DFT results

When InYAl4 [P-3m1] is calculated with PET-OMat-S (machine-learned potential), the bulk modulus B0 is 62 GPa. We ran r²SCAN on HfNbN2 [P-6m2] (3 + 3 superlattice) and found that its average DOS within approximately ±0.4 eV of the Fermi level is 0.289 states/eV per atom. We ran SCAN+rVV10 on Mg3CdZn4Se8 [P3m1] (remark: doubtful: it includes the strain energy of another functional's geometry) and found that its enthalpy of formation is -0.98 eV per atom. We ran LDA on Cd3HgSe2STe [Cm] and found that its ΔE_mix vs. Cm Cd3HgSe3Te and Cm Cd3HgS3Te is 3.299 meV/atom. We ran HSE03 on SrCd2O3 [Immm] and found that its calculated E_gap is 1.09 eV. We ran optB88-vdW on MgIn2Sc3Cu6 [Immm] (remark: doubtful: it includes the strain energy of another functional's geometry) and found that its enthalpy of formation is -0.31 eV per atom. We ran r²SCAN+D3(BJ) on SnPtS2TeSe [C2/m] and found that its min. S–1NN distance is 2.398 Å and its distance from sulfur to the furthest atom in its first coordination sphere is 2.621 Å. We ran r²SCAN on Ta3NbAs2P2 [Cm] and found that its highest Gamma-point phonon wavenumber of the calculated cell is 395.4 cm⁻¹ and its ΔE_mix vs. Cm Nb2AsP and Cm Ta2AsP is -0.199 meV/atom. When In2Ga3N5 [I-4m2] is calculated with optB88-vdW (remark: doubtful: it includes the strain energy of another functional's geometry), the enthalpy of formation is -0.33 eV per atom. When ScPtPd2 [P4/mmm] (at 10 GPa) is calculated with r²SCAN, the lattice parameter a is 3.920 Å, the cell length c is 3.889 Å, the density ρ is 12.58 g/cm³ and the mean nearest-neighbor separation is 2.761 Å. When full-Heusler TaFe2Al [Fm-3m] is calculated with r²SCAN, the min. optical phonon freq. at Γ (imag. as negative) is 222.8 cm⁻¹, the orientation-averaged phonon thermal conductivity at room temperature is 34.53 W/m-K and the average lattice thermal conductivity of the isotopically pure crystal at room temperature is 35.05 W/m-K. When Nb2CuC [R-3m] is calculated with r²SCAN, the min. optical phonon freq. at Γ (imag. as negative) is 103.2 cm⁻¹. We ran AM05 on TaNb2Cr2Mo [Cmmm] (-2.4% biaxial strain in the (010) plane) and found that its average DOS within approximately ±0.2 eV of the Fermi level is 0.776 states/eV per atom. We ran r²SCAN on tetragonal molybdenum dioxide (+1.2% shear strain between [110] and [001]) and found that its min. optical phonon freq. at Γ (imag. as negative) is 160.4 cm⁻¹. We ran r²SCAN on NiAs-type titanium arsenide and found that its average DOS within approximately ±0.2 eV of the Fermi level is 0.754 states/eV per atom, its mean magnitude of the group velocity on the Fermi surface is 3.147 10⁵ m/s, its isotropically averaged Drude plasma energy is 3.488 eV, its unscreened plasma energy in the basal plane is 2.955 eV, its ωp ∥ c is 4.363 eV and its orientation-averaged ρλ product is 13.45 10⁻¹⁶ Ω m². When CdZn2O3 [P3m1] is calculated with MACE-MPA-0 (machine-learned potential), the min. optical phonon freq. at Γ (imag. as negative) is 51.42 cm⁻¹. We ran HSE on TiNbCo4Al2 [Pmm2] and found that its average DOS within approximately ±0.2 eV of the Fermi level is 0.452 states/eV per atom. When Y2ScCu [P4mm] is calculated with HSEsol, the V/N is 24.7 A^3/atom. When CoNiW2P4 [P-3m1] is calculated with HSE (remark: without LO-TO splitting), the highest Γ-point phonon frequency is 415 cm⁻¹. When Ba2PtSi [R3m] is calculated with GGA-PBEsol, the stiffness matrix element C13 is 2.43 GPa, the stiffness matrix element C33 is 23.21 GPa, the stiffness matrix element C44 is 1.44 GPa, the isotropically averaged Drude plasma energy is 2.356 eV, the unscreened plasma energy in the basal plane is 2.665 eV and the ωp ∥ c is 1.565 eV. When CaPN [P21/m] (on the lattice of CaAsN) is calculated with r²SCAN, the calculated E_gap is 0.00 eV. When CaHgF4 [P4/mmm] is calculated with r²SCAN, the polycrystalline shear modulus in the Voigt-Reuss-Hill approximation is 30.58 GPa, the Young's modulus (Voigt–Reuss–Hill average) is 83.10 GPa, the highest Gamma-point phonon wavenumber of the calculated cell is 390.5 cm⁻¹, the ΔE_mix vs. Fm-3m CaF2 and Fm-3m HgF2 is 1.340 meV/atom, the Voigt-Reuss-Hill Poisson ratio ν_VRH is 0.359 and the vL (polycrystal) is 4.702 km s⁻¹. When TiCrSe2 [P-31m] is calculated with N12, the net magnetization is 0.40 μB per atom. When RhZnCu4 [F-43m] is calculated with PET-MAD-S 1.6 (machine-learned potential) (remark: without LO-TO splitting), the highest Γ-point phonon frequency is 388 cm⁻¹. When Sc2PbHfO6 [R3] is calculated with HSE, the calculated E_gap is 4.30 eV. We ran LDA on Tl2SnZn2Te4 [C2/m] and found that its V/N is 29.4 A^3/atom. We ran TM on 4H-elemental silver [P63/mmc] and found that its average DOS within approximately ±0.2 eV of the Fermi level is 0.276 states/eV per atom and its mean magnitude of the group velocity on the Fermi surface is 13.40 10⁵ m/s. When L10 manganese aluminum (-1% uniaxial strain along [100]) is calculated with GGA-PBEsol, the min. optical phonon freq. at Γ (imag. as negative) is 295.0 cm⁻¹. When Al3NPSb [Cm] is calculated with r²SCAN, the lattice parameter a is 12.56 Å, the lattice parameter b is 3.718 Å, the cell length c is 5.255 Å, the density ρ is 3.686 g/cm³, the mean nearest-neighbor separation is 2.120 Å and the average distance d_avg from Sb to the 4 nearest atoms is 2.615 Å. We ran PET-OMAD-S (machine-learned potential) on In3Al2P4Sb [R3m] (+4.5% biaxial strain in the (0001) plane) and found that its min. optical phonon freq. at Γ (imag. as negative) is 33.34 cm⁻¹. We ran r²SCAN on Ca2AsH [P-3m1] (remark: without LO-TO splitting) and found that its highest Γ-point phonon frequency is 519 cm⁻¹. We ran GGA-PBEsol on Ba2SrAs2 [P-3m1] (remark: doubtful: the gap is so narrow that the bands may be inverted) and found that its hole conductivity effective mass (directional harmonic mean) is 0.263 m0.